* bare TiN(100), surface Ti atom (bonded to 5 N, and to Br of the adsorbate; 0.1 Å below the adsorbate-free surface's top heavy atom; one of 3 alike) beside reacted SiBr4 (split into Br3Si (on Ti) and Br (on Ti)), coverage 0.86 per nm²: r2SCAN ΔSCF on r2SCAN+rVV10 geometries (remark: its lab check passed, but had no case like this; other products may be lower) core-level Ti 2p3/2 binding-energy shift (relative to the substrate's own line) 0.23 eV, initial-state part of the Ti 2p3/2 shift (relative to the substrate's own line) 0.34 eV, final-state (screening) part of the Ti 2p3/2 shift (relative to the substrate's own line) -0.11 eV